Calculated properties

Within HISS, C on Si's site with added H near the interface of SiO2 on Si0.75Ge0.25(001) strained to Si (located in Si0.75Ge0.25, interface 1 at a distance of 3.5 Å) (remark: one site in one model; shallow levels aren't counted) is found to have a stable charge with the Fermi level at the VBM of Si0.75Ge0.25 of 1 e and a stable charge with the Fermi level at the CBM of Si0.75Ge0.25 of -1 e.